Calculated properties

We ran PET-OMat-S (machine-learned potential) on orthorhombic Co3Ni2Si10 in Immm (remark: without LO-TO splitting) and found that its ω_max(Γ) is 384 cm-1.